Simulation summary

1. tetragonal intermetallic BaAg2Al2 [P4/nmm], Al_{Ag}^0 center (5-fold site), 30-atom host supercell: r2SCAN meta-GGA mean outward shift of the defect site's first shell of neighbours -0.124 Å, largest shift of a host atom 0.370 Å
2. cubic lithium scandium rhodium antimonide (LiScRhSb) [F-43m], Pd_{Rh} center, site fraction 1/8: vdW-DF-cx (remark: doubtful: it includes the strain energy of another functional's geometry) substitution energy 0.91 eV
3. hexagonal zirconium molybdenum boride (Zr2MoB6) [P6/mmm], Sc_{Zr} center, site fraction 1/12: HSE06 hybrid DFT (remark: doubtful: it includes the strain energy of another functional's geometry) substitution energy -0.14 eV
4. hexagonal iron aluminum germanide (Fe6AlGe) [P-6m2], Al_{Fe}^0 center (site 2 of 2), 24-atom supercell, elemental reference states: PET-OMat-S (machine-learned potential) defect formation energy -0.11 eV
5. (010)-oriented monoclinic Cu2HgSiSSe3 surface [Cm], t_film = 8.0 Å: HISS ionization energy 6.69 eV
6. Pd3CuIn2 [P4/mmm], (110) surface, 6.9 Å film: r2SCAN+SOC work function 4.63 eV
7. hexagonal intermetallic Ca3Sn [P63/mmc], Vac_{Sn}^0 center, 24-site supercell, μ_Sn at the Sn-rich limit: PET-OMat-S (machine-learned potential) defect formation energy 3.35 eV
8. orthorhombic SrCa3Rh2Ag2N2 [Fmmm]: MACE-MPA-0 (machine-learned potential) transverse speed of sound in a polycrystal 2.368 km/s, elastic Debye temperature 288.9 K
9. CaHf4Zn5 [P4/mmm], (110) surface, 4.7 Å film: DFT (PBEsol) computed band gap 0.00 eV
10. monoclinic PbCd3Se2Te2 [Cm], Sb_{Te} center (next to 4 Cd), site fraction 1/8: r2SCAN+rVV10 substitution energy 1.56 eV
11. trigonal HgZn2SeTe2 [P3m1], Au_{Zn} center (site 2 of 4), site fraction 1/12: r2SCAN meta-GGA (remark: doubtful: the moment doesn't fit the electron count, so bands are partly filled on this k-mesh) net spin moment of the cell 0.555 μB, largest spin moment on one atom 0.046 μB
12. monoclinic rubidium potassium bismuth oxide (RbKBi2O4) [C2], (100) facet, t_film = 9.8 Å: DFT (PBEsol) surface energy 0.43 J/m2
13. wurtzite CdTe, Na_{Cd} center, site fraction 1/18: r2SCAN meta-GGA lattice constant a 4.637 Å, lattice constant c 7.623 Å, mean distance from the doped site to its 4 nearest neighbours 2.965 Å, change in volume per atom 0.584 %
14. triclinic iron nitride (FeN4) [P-1], (110) facet, t_film = 3.6 Å: DFT (PBEsol) density of states within about 0.2 eV of the Fermi level 0.193 states/eV per atom, spin polarisation near the Fermi level -99.47 %, largest spin moment on one atom 2.029 μB
15. CuSiO3 [Pmma], Mg substituting for Si, 12.5% Mg: rVV10 (remark: not the ground state) net spin moment of the cell 6 μB, largest spin moment on one atom 0.624 μB
16. (10-10)-oriented trigonal intermetallic PdNi2Au3Sn6 surface [P-3m1], t_film = 3.6 Å: DFT (PBEsol) density of states within about 0.2 eV of the Fermi level 0.607 states/eV per atom